First-principles data

[r2SCAN, against HSE06's band edges] trigonal LiNaTe2Zn (P3m1, #156), copper substituting for zinc: acceptor transition level of the dopant relative to the valence-band maximum = 0.60 eV, depth of the defect's deepest level from the nearer band edge = 0.60 eV
[r2SCAN+rVV10, against HSE06's band edges] monoclinic RbS7TeTm5 (Cm, #8), phosphorus substituting for sulfur (remark: 4f levels left out): acceptor transition level of the dopant relative to the valence-band maximum = 0.08 eV, depth of the defect's deepest level from the nearer band edge = 0.08 eV
[r2SCAN, against HSE06's band edges] monoclinic Ge3LiN5Zn (P21, #4), carbon substituting for nitrogen: acceptor transition level of the dopant relative to the valence-band maximum = 1.03 eV, depth of the defect's deepest level from the nearer band edge = 1.03 eV
[r2SCAN, against HSE06's band edges] Ca2RhNbO6 (P21/c), Na on Ca's site: acceptor transition level of the dopant relative to the valence-band maximum = 0.40 eV, depth of the defect's deepest level from the nearer band edge = 0.40 eV
[r2SCAN, against HSE06's band edges] cristobalite-type phosphoryl nitride (I212121, #24), silicon substituting for phosphorus: acceptor transition level of the dopant relative to the valence-band maximum = 1.75 eV, depth of the defect's deepest level from the nearer band edge = 1.75 eV
[r2SCAN, against HSE06's band edges] hexagonal ordered MgSe0.5S0.5 (P-6m2, #187), lithium substituting for magnesium: acceptor transition level of the dopant relative to the valence-band maximum = 0.20 eV, depth of the defect's deepest level from the nearer band edge = 0.20 eV
[r2SCAN, against HSE06's band edges] monoclinic Cu2O11Ta4 (C2/c, #15), nitrogen substituting for oxygen: acceptor transition level of the dopant relative to the valence-band maximum = 0.64 eV, depth of the defect's deepest level from the nearer band edge = 0.64 eV
[r2SCAN, against HSE06's band edges] monoclinic AgCaO4RbSn (P21/m, #11), sodium substituting for calcium: acceptor transition level of the dopant relative to the valence-band maximum = 0.57 eV, depth of the defect's deepest level from the nearer band edge = 0.57 eV
[r2SCAN+rVV10, against HSE06's band edges] tetragonal BaCdTe2 (I4/mcm, #140), antimony substituting for tellurium: acceptor transition level of the dopant relative to the valence-band maximum = 0.71 eV, depth of the defect's deepest level from the nearer band edge = 0.71 eV
[a hydrogen-like model (on r2SCAN+rVV10's band mass)] CuAlS2 (Pna21), Be on Al's site (remark: a hydrogen-like estimate): acceptor transition level of the dopant relative to the valence-band maximum = 0.23 eV, depth of the defect's deepest level from the nearer band edge = 0.23 eV
[r2SCAN, against HSE06's band edges] Mg3BeTe4 (I-42m), Li on Mg's site: acceptor transition level of the dopant relative to the valence-band maximum = 0.65 eV, depth of the defect's deepest level from the nearer band edge = 0.65 eV
[r2SCAN, against HSE06's band edges] orthorhombic ordered LiMg0.25Cd0.5Zn0.25TeBr (Pmc21, #26), selenium substituting for bromine: acceptor transition level of the dopant relative to the valence-band maximum = 0.16 eV, depth of the defect's deepest level from the nearer band edge = 0.16 eV
[r2SCAN, against HSE06's band edges] monoclinic CdCu2S4Si (Pc, #7), phosphorus substituting for sulfur: acceptor transition level of the dopant relative to the valence-band maximum = 1.13 eV, depth of the defect's deepest level from the nearer band edge = 1.13 eV
[r2SCAN, against HSE06's band edges] Li3Cu3Zn2Al6S14 (C222), P on S's site: acceptor transition level of the dopant relative to the valence-band maximum = 0.48 eV, depth of the defect's deepest level from the nearer band edge = 0.48 eV
[r2SCAN, against HSE06's band edges] monoclinic ZnUO4 (zinc monouranate) (P21/c, #14), lithium substituting for zinc: acceptor transition level of the dopant relative to the valence-band maximum = 0.57 eV
[r2SCAN, against HSE06's band edges] hexagonal BaO (baria) (P63/mmc, #194), cesium substituting for barium: acceptor transition level of the dopant relative to the valence-band maximum = 0.68 eV, depth of the defect's deepest level from the nearer band edge = 0.68 eV